Computed values

PBEsol run on Co diffusing along the (112̄4)[11̄00] STGB of hcp Ru (remark: the same calculation in r2SCAN missed its lab check) finished: migration barrier of the pair of substitutional Co and a vacancy on Ru sites (along [1-100]) = 2.21 eV, migration barrier of the pair of substitutional Co and a vacancy on Ru sites (along [22-4-3]) = 1.70 eV, migration barrier of the Co interstitial or interstitialcy (along [1-100]) = 2.34 eV, migration barrier of the Co interstitial or interstitialcy (along [22-4-3]) = 2.16 eV